First-principles data

crystal; case; method; remark; log10 of the relative uptake rate on Ru(0001) versus SiO2 at 150 °C
bare Ru(0001) versus amorphous SiO2 with 4.1 OH per nm²; "initial uptake of bis(2,4-dimethylpentadienyl)ruthenium after the inhibitor acetic acid (100 Pa; a full layer wherever it stays), precursor at 10 Pa"; transition-state theory on optB88-vdW//r²SCAN+rVV10 (no better than guessing on published processes); "r2SCAN+rVV10 missed its lab check on sticking probabilities; first steps on ideal surfaces, not a film's selectivity; one patch of a glass that a learned potential made; the slab has a lower form; this approach missed its lab check on selectivity; uptake on Ru(0001) is rough; uptake on SiO2 is rough"; -41.2